Computed values

[r2SCAN meta-GGA] trigonal NaLi5F6 in P-3m1: magnetization M = 0.00 μB per atom
[r2SCAN meta-GGA] HfZrNb2Ge in I4/mmm: magnetization M = 0.00 μB per atom
[r2SCAN meta-GGA] SD-Li2PO2N: magnetization M = 0.00 μB per atom
[r2SCAN+rVV10] rhombohedral K2Sr8O9 in R-3m: magnetization M = 0.00 μB per atom
[r2SCAN+U] monoclinic Cs4Ni3FeO8 in Cm (remark: the magnetic order is undecided): magnetization M = 0.12 μB per atom
[LAK] orthorhombic Li3AlP2 in Ibam: magnetization M = 0.00 μB per atom
[r2SCAN+rVV10] monoclinic aluminum phosphate (AlPO4) in C2/m: magnetization M = 0.00 μB per atom
[r2SCAN+rVV10] IrSCl3 in C2: magnetization M = 0.00 μB per atom
[r2SCAN+U] rhombohedral MnFeO3 in R-3: magnetization M = 0.20 μB per atom
[r2SCAN meta-GGA] tetragonal AgRe2O8 in P-4m2: magnetization M = 0.00 μB per atom
[DFT (PBE)] orthorhombic ScTi2Co in Cmcm: magnetization M = 0.00 μB per atom
[r2SCAN meta-GGA] hexagonal Rb2LiWBr6 in P-6m2: magnetization M = 0.00 μB per atom
[r2SCAN+rVV10] monoclinic ordered LiSn0.5Si0.5S2 in Cm: magnetization M = 0.00 μB per atom
[DFT (PBE)] CaHgO2 in R-3m: magnetization M = 0.00 μB per atom
[HSE06 hybrid DFT] trigonal La2AuO2F3 in P-3m1: magnetization M = 0.00 μB per atom
[r2SCAN meta-GGA] monoclinic Th2PN2 in C2/m: magnetization M = 0.00 μB per atom
[r2SCAN meta-GGA] orthorhombic dicesium disulfide (Cs2S2) in Immm: magnetization M = 0.00 μB per atom
[r2SCAN+rVV10] TlLuMg3S5 in R3m: magnetization M = 0.00 μB per atom
[r2SCAN meta-GGA] cubic cuprous oxide (Cu2O) in Fd-3m: magnetization M = 0.00 μB per atom
[r2SCAN+U] monoclinic Fe3O4F in Cc: magnetization M = 0.00 μB per atom
[r2SCAN+rVV10] Mg2ThBr6 in P3m1: magnetization M = 0.00 μB per atom
[r2SCAN meta-GGA] KCaCl3 in Pnma: magnetization M = 0.00 μB per atom
[r2SCAN meta-GGA] cubic silver hexafluoroarsenate (AgAsF6) in Fm-3m: magnetization M = 0.00 μB per atom
[r2SCAN+D4] monoclinic Lu3Te4 in C2/m: magnetization M = 0.00 μB per atom